DD-RSH-CAM predicts that K_{Cd} in cubic ordered Mg0.75Cd0.25Te (P-43m) (ordered phase of the alloy) has a shortest K–Te bond length, q = +2 of 3.12 Å, a potassium displacement from the lattice site in the +2 charge state of 1.17 Å, a shortest K–Te bond length, q = +1 of 3.29 Å, a potassium displacement from the lattice site in the +1 charge state of 0.79 Å, a shortest K–Te bond length, q = 0 of 3.22 Å and a potassium displacement from the lattice site in the 0 charge state of 0.46 Å. r2SCAN+rVV10 gives K_{Mo} in α-molybdenum(IV) telluride (remark: this charge state isn't settled) a shortest K–Te bond length, q = -3 of 2.99 Å and a potassium displacement from the lattice site in the -3 charge state of 0.07 Å.